DFT results

Compound  System  Method  Remark  Electron affinity (EA) [eV]
Ga4Te2SeS  2D sheet  r2SCAN  doubtful  3.9
HfNI  sheet  HSEsol  -  3.8
Hf2ZrS5Se  2D sheet  HSE06  -  4.9
WTe2  sheet, -1.5% biaxial strain in its plane  SCAN  -  3.4
GeSb2Se4  2D sheet, εyy = +2%, other strain components zero, y in-plane and ⊥ shortest lattice vector  r2SCAN  doubtful  4.9
BiSbSe3  2D sheet  HSE06  -  4.9
Bi4S3Te3  2D sheet  HSE06  -  4.8
InSbTe3  2D sheet, +0.75% in-plane biaxial strain  PBE  doubtful  4.6
ZrSnS4  2D sheet, uniaxial strain of +1.5% in the sheet plane, transverse to the shortest primitive vector  HSE06@PBE  -  6.0
VMoO5  2D sheet, uniaxial strain of -1% in the sheet plane, transverse to the shortest primitive vector  r2SCAN  -  5.5
WMoS4  2D sheet  rev-vdW-DF2  -  4.2
AlOCl  2D sheet, using the VOCl cell parameters  PBEsol  -  2.8